{"formula": "trigonal CaMg5P4", "sg": "No. 164", "case": "+2.4% biaxial strain in the (0001) plane", "xc": "DFT-HSE06", "computed bandgap energy [eV]": 1.71}
{"formula": "monoclinic ZrTaAlC", "sg": "No. 8", "xc": "HSE03", "computed bandgap energy [eV]": 0.00}
{"formula": "tetragonal Mg2Sc2Ni", "sg": "No. 139", "case": "+2% biaxial strain in the (001) plane", "xc": "OFR2", "computed bandgap energy [eV]": 0.00}
{"formula": "hexagonal YAuSi", "sg": "No. 186", "xc": "DFT (LDA)", "remark": "doubtful: it relaxed to a cell whose proportions differ from the given one's by over 8%", "computed bandgap energy [eV]": 0.00}
{"formula": "orthorhombic Cs2AgAuTiS4", "sg": "No. 21", "xc": "HISS+SOC", "computed bandgap energy [eV]": 2.38}
{"formula": "MgZrN2", "sg": "R-3m", "case": "-1% biaxial strain in the (0001) plane", "xc": "DFT-PBEsol", "computed bandgap energy [eV]": 0.90}
{"formula": "rhombohedral Sb2S2Te", "sg": "No. 166", "case": "+1.5% biaxial strain in the (0001) plane", "xc": "rev-vdW-DF2", "computed bandgap energy [eV]": 0.55}
{"formula": "YRhH6", "sg": "R-3m", "xc": "DFT-PBEsol", "computed bandgap energy [eV]": 0.88}
{"formula": "trigonal ZnS", "sg": "No. 156", "xc": "RS-DDH", "computed bandgap energy [eV]": 3.52, "measured": "ZnS (phase not stated): band gap 3.6 eV (bulk)"}
{"formula": "rhombohedral NaAlSe2", "sg": "No. 166", "xc": "SCAN", "computed bandgap energy [eV]": 2.13}
{"formula": "tetragonal Mg2AgInSe4", "sg": "No. 121", "case": "+0.75% biaxial strain in the (100) plane", "xc": "DFT-HSE06", "computed bandgap energy [eV]": 2.13}
{"formula": "orthorhombic AgCuAl2", "sg": "No. 25", "xc": "DFT-HSE06", "computed bandgap energy [eV]": 0.00}
{"formula": "tetragonal IrNiGe", "sg": "No. 129", "xc": "DFT-HSE06", "computed bandgap energy [eV]": 0.00}
{"formula": "tetragonal Sr3STe2", "sg": "No. 139", "xc": "DD-r2SCANH", "computed bandgap energy [eV]": 3.10}
{"formula": "trigonal CoCu2In2", "sg": "No. 156", "case": "at 16 GPa", "xc": "DFT-HSE06", "computed bandgap energy [eV]": 0.00}
{"formula": "tetragonal TiSiC2", "sg": "No. 115", "case": "+2% uniaxial strain along [001], other dimensions held", "xc": "DFT-r2SCAN", "computed bandgap energy [eV]": 0.45}